Computed values

r2SCAN with HSE06 band edges predicts that Ga-site Cr (Cr_Ga) in ordered GaSb₀.₁₂₅As₀.₈₇₅ in F4̄3m, #216 (Wyckoff position 16e at (0.13, 0.13, 0.13)) has a unpaired electrons (charge 0) of 3 and a unpaired electrons (charge -1) of 4. HSE gives As-site Te (Te_As) in BaGe₂As₂ in P4₂mc, #105 a transition level above valence band (+1/0) of 0.69 eV and a transition level below conduction band (+1/0) of 0.01 eV. r²SCAN gives a (201̄)-oriented surface of Au₁₁Mn₃ in C2/m, #12 (a half-occupied layer of Au termination above a half-occupied layer of Au, a half-occupied layer of Au, Au, Au and Mn) an outer atoms move out from slab middle (Au) of -0.21 Å. r²SCAN gives the (001) surface of LiYbO2 in I41/amd (ending in O over LiYb) a moment within spheres of topmost atoms (Yb) of 0.90 μB.